First-principles data

Calculations on a Ge dangling bond with three O back-bonds plus an added H atom near the interface between GeO₂ and Ge(001) (depth in a-GeO₂ = 3.6 Å, relative to interface 2) with HISS (remark: one site in one model; shallow levels aren't counted; a lower structure may be missing) yield a charge state stable for all Fermi levels in the Ge band gap of 0.00 e.